First-principles data

| Compound | Space group | Method | Remark | Result |
|---|---|---|---|---|
| monoclinic FeTh<sub>2</sub>S<sub>5</sub> | C2/c, no. 15 | DFT-r2SCAN | - | stiffness coefficient c<sub>44</sub> 43.4 GPa; stiffness coefficient c<sub>55</sub> 52.5 GPa; stiffness coefficient c<sub>66</sub> 36.8 GPa; stiffness coefficient c<sub>15</sub> 2.9 GPa; stiffness coefficient c<sub>25</sub> 0.0 GPa; stiffness coefficient c<sub>35</sub> 2.0 GPa |
| orthorhombic BaYCuO<sub>3</sub> | Cmcm, no. 63 | DFT-r2SCAN | elastically unstable | stiffness coefficient c<sub>11</sub> 127 GPa; stiffness coefficient c<sub>12</sub> 17.1 GPa; stiffness coefficient c<sub>13</sub> 47.9 GPa; stiffness coefficient c<sub>22</sub> 55.6 GPa; stiffness coefficient c<sub>23</sub> 43.4 GPa; stiffness coefficient c<sub>33</sub> 225 GPa |
| C10H10LiNO3 | C2, monoclinic | r²SCAN+rVV10 | - | stiffness coefficient c<sub>11</sub> 28.6 GPa; stiffness coefficient c<sub>12</sub> 15.6 GPa; stiffness coefficient c<sub>13</sub> 11.5 GPa; stiffness coefficient c<sub>22</sub> 26.0 GPa; stiffness coefficient c<sub>23</sub> 7.6 GPa; stiffness coefficient c<sub>33</sub> 22.2 GPa |
| rhombohedral Sr<sub>3</sub>MgPt<sub>8</sub> | R3m, no. 160 | DFT-r2SCAN | - | stiffness coefficient c<sub>11</sub> 213 GPa; stiffness coefficient c<sub>12</sub> 105 GPa; stiffness coefficient c<sub>13</sub> 95.7 GPa; stiffness coefficient c<sub>33</sub> 231 GPa; stiffness coefficient c<sub>44</sub> 48.6 GPa; stiffness coefficient c<sub>14</sub> -6.0 GPa |
| C6H6NO8PrS | P-1, triclinic | r²SCAN+rVV10 | - | stiffness coefficient c<sub>24</sub> -0.6 GPa; stiffness coefficient c<sub>25</sub> -3.1 GPa; stiffness coefficient c<sub>26</sub> -3.7 GPa; stiffness coefficient c<sub>34</sub> 1.9 GPa; stiffness coefficient c<sub>35</sub> -23.0 GPa; stiffness coefficient c<sub>36</sub> -1.4 GPa |
| tetragonal Pb<sub>8</sub>Te | I4/mmm, no. 139 | DFT-r2SCAN | elastically unstable | stiffness coefficient c<sub>11</sub> 40.5 GPa; stiffness coefficient c<sub>12</sub> 44.1 GPa; stiffness coefficient c<sub>13</sub> 39.5 GPa; stiffness coefficient c<sub>33</sub> 51.6 GPa; stiffness coefficient c<sub>44</sub> 4.4 GPa; stiffness coefficient c<sub>66</sub> -2.7 GPa |
| monoclinic Ca<sub>3</sub>Ga<sub>2</sub>N<sub>4</sub> | C2/c, no. 15 | DFT-r2SCAN | - | stiffness coefficient c<sub>46</sub> 25.9 GPa |
| orthorhombic SrAg<sub>5</sub>Ge<sub>2</sub> | Immm, no. 71 | DFT-r2SCAN | - | stiffness coefficient c<sub>11</sub> 102 GPa; stiffness coefficient c<sub>12</sub> 41.9 GPa; stiffness coefficient c<sub>13</sub> 51.4 GPa; stiffness coefficient c<sub>22</sub> 140 GPa; stiffness coefficient c<sub>23</sub> 51.4 GPa; stiffness coefficient c<sub>33</sub> 117 GPa |
| orthorhombic NbCr<sub>2</sub>Si<sub>6</sub> | C222, no. 21 | DFT-r2SCAN | - | stiffness coefficient c<sub>44</sub> 147 GPa; stiffness coefficient c<sub>55</sub> 158 GPa; stiffness coefficient c<sub>66</sub> 154 GPa |
| SrMn2C2 | I4/mmm | DFT-r2SCAN | - | stiffness coefficient c<sub>11</sub> 275 GPa; stiffness coefficient c<sub>12</sub> 88.3 GPa; stiffness coefficient c<sub>13</sub> 46.2 GPa; stiffness coefficient c<sub>33</sub> 197 GPa; stiffness coefficient c<sub>44</sub> 30.5 GPa; stiffness coefficient c<sub>66</sub> 139 GPa |
| orthorhombic cesium tetrabromozincate (Cs<sub>2</sub>ZnBr<sub>4</sub>) | Pnma, no. 62 | r²SCAN+rVV10 | - | stiffness coefficient c<sub>11</sub> 27.1 GPa; stiffness coefficient c<sub>12</sub> 9.7 GPa; stiffness coefficient c<sub>13</sub> 9.1 GPa; stiffness coefficient c<sub>22</sub> 27.5 GPa; stiffness coefficient c<sub>23</sub> 7.7 GPa; stiffness coefficient c<sub>33</sub> 24.0 GPa |
| monoclinic TlZn(SO<sub>4</sub>)Cl | P2<sub>1</sub>/c, no. 14 | DFT-r2SCAN | - | stiffness coefficient c<sub>11</sub> 38.5 GPa; stiffness coefficient c<sub>12</sub> 16.9 GPa; stiffness coefficient c<sub>13</sub> 12.8 GPa; stiffness coefficient c<sub>22</sub> 38.0 GPa; stiffness coefficient c<sub>23</sub> 11.7 GPa; stiffness coefficient c<sub>33</sub> 33.0 GPa |
| triclinic LiWCl<sub>6</sub> | P1, no. 1 | r²SCAN+U+rVV10 | - | stiffness coefficient c<sub>24</sub> -2.7 GPa; stiffness coefficient c<sub>25</sub> 0.9 GPa; stiffness coefficient c<sub>26</sub> -2.7 GPa; stiffness coefficient c<sub>34</sub> -2.4 GPa; stiffness coefficient c<sub>35</sub> -3.4 GPa; stiffness coefficient c<sub>36</sub> 0.5 GPa |
| monoclinic Sc<sub>6</sub>SnAs<sub>2</sub>S<sub>3</sub> | C2/m, no. 12 | DFT-r2SCAN | - | stiffness coefficient c<sub>44</sub> 79.6 GPa; stiffness coefficient c<sub>55</sub> 48.9 GPa; stiffness coefficient c<sub>66</sub> 47.8 GPa; stiffness coefficient c<sub>15</sub> 13.5 GPa; stiffness coefficient c<sub>25</sub> -8.4 GPa; stiffness coefficient c<sub>35</sub> -9.0 GPa |
| orthorhombic AuSn | Fddd, no. 70 | DFT-r2SCAN | elastically unstable | stiffness coefficient c<sub>11</sub> 108 GPa; stiffness coefficient c<sub>12</sub> 74.5 GPa; stiffness coefficient c<sub>13</sub> 53.8 GPa; stiffness coefficient c<sub>22</sub> 126 GPa; stiffness coefficient c<sub>23</sub> 51.7 GPa; stiffness coefficient c<sub>33</sub> 127 GPa |
| orthorhombic Ca<sub>2</sub>ZnSb<sub>2</sub> | Cmc2<sub>1</sub>, no. 36 | r²SCAN+rVV10 | - | stiffness coefficient c<sub>44</sub> 19.0 GPa; stiffness coefficient c<sub>55</sub> 34.5 GPa; stiffness coefficient c<sub>66</sub> 40.8 GPa |